Q: What does HSE06 on r²SCAN geometries give for a Zn atom (bonded to 3 O; to 4 O without the defect; 3.75 Å from the defect) at an O vacancy holding two H (charge 0; as two H on metals; the missing O was bonded to 1 Ga and 3 Zn; nearest metals Zn at 2.0 Å, Ga at 2.2 Å, Zn at 2.3 Å, Zn at 2.3 Å and Ga at 3.3 Å) in gallium zinc oxide (amorphous, 1 Ga per 2 Zn) (remark: such values missed their lab check; a learned potential made the glass)?
A: The quadrupole coupling C_Q of ⁶⁷Zn is 55.8 MHz.

Task: estimate the r²SCAN result for a Zn atom (bonded to 5 O; 3.69 Å from the defect) at an O vacancy (charge 0; the missing O was bonded to 2 In and 2 Zn; nearest metals In at 1.5 Å, Zn at 2.0 Å, In at 2.5 Å, Zn at 2.5 Å and Zn at 3.3 Å) in amorphous In-Zn oxide (In:Zn = 1:5) (remark: such values missed their lab check; a learned potential made the glass; includes a lasting rearrangement of the glass).
Answer: quadrupole coupling C_Q of ⁶⁷Zn -22.3 MHz and field-gradient asymmetry η 0.81

Task: estimate the r²SCAN result for a Zn atom (bonded to 4 O; 2.77 Å from the defect) at interstitial H (charge -1; as a hydroxyl; nearest metals Zn at 2.7 Å, In at 2.7 Å, Zn at 2.8 Å, Zn at 3.1 Å and Zn at 3.1 Å) in indium zinc oxide (amorphous, 1 In per 2 Zn) (remark: such values missed their lab check; a learned potential made the glass; it may ionize in a larger cell; metals trap two of the electrons, and in HSE06 such forms are almost never as stable as charge +1; includes a lasting rearrangement of the glass).
Answer: quadrupole coupling C_Q of ⁶⁷Zn -21.5 MHz and field-gradient asymmetry η 0.32